According to PET-OMAD-S (machine-learned potential), a neutral C vacancy in orthorhombic HfZr2CN2 (space group Immm) (30-atom cell, from the pure elements) has a formation energy of 1.88 eV.
According to DFT (LDA), orthorhombic Ta2NbC3 (tantalum niobium carbide) (space group Immm) has a density of states within about 0.2 eV of the Fermi level of 0.326 states/eV per atom.
According to PBE+D3, the (111) surface plane of cubic K2S (potassium sulfide) (space group Fm-3m) (16.6 Å film) has an ionization energy of 3.23 eV.
At the LAK level, Ni shows a density of states within about 0.4 eV of the Fermi level of 1.088 states/eV per atom, a spin polarisation near the Fermi level of -77.33 % and a largest spin moment on one atom of 0.841 μB. In the lab, it shows an ordered moment of 0.6 μB (fcc, for Ni, 0 K, neutron diffraction).
According to revPBE, tetragonal LaI2 (lanthanum iodide) (space group I4/mmm) has a density of states within about 0.2 eV of the Fermi level of 0.324 states/eV per atom and a mean Fermi velocity of 5.412 10⁵ m/s.
According to PET-OMat-S (machine-learned potential), substitutional Fe on the Mo site (next to 5 S and 1 Se) in monoclinic WMoS3Se (space group Cm) (1 in 4) (remark: doubtful: it includes the strain energy of another functional's geometry) has a substitution energy of 2.40 eV.
According to DFT-PBE, the (010) surface plane of monoclinic AlBN2 (space group Cm) (4.0 Å film) has an ionization energy of 4.80 eV.
According to MACE-MPA-0 (machine-learned potential), monoclinic Ge2SSe (space group P21/m) (remark: doubtful: it includes the strain energy of another functional's geometry) has a formation energy of -0.24 eV per atom.
According to DFT-PBE, the (11-20) surface plane of trigonal HgTiN2 (mercury titanium nitride) (space group P3m1) (3.4 Å film) has a surface energy of 0.88 J/m².
According to DFT-PBE, substitutional As on the Se site (6-fold site) in triclinic Ge3Sc2Se3Te3 (space group P-1) (1 in 9) (remark: doubtful: it includes the strain energy of another functional's geometry) has a substitution energy of 0.72 eV.
According to DFT-PBEsol, the (100) surface plane of monoclinic intermetallic Co6Pd (space group C2/m) (7.8 Å film) has a surface energy of 2.95 J/m².
According to PET-MAD-S 1.6 (machine-learned potential), Y3LuN4 (space group Pm-3m) has a shear modulus (Hill average) of 127.2 GPa, a Young's modulus (Hill average) of 298.2 GPa, a highest zone-centre vibration of the computed cell of 446.8 cm⁻¹, an energy of mixing from YN and LuN in the Fm-3m structure of 15.50 meV/atom, a Poisson's ratio (Hill average) of 0.172 and a longitudinal speed of sound in a polycrystal of 6.690 km/s.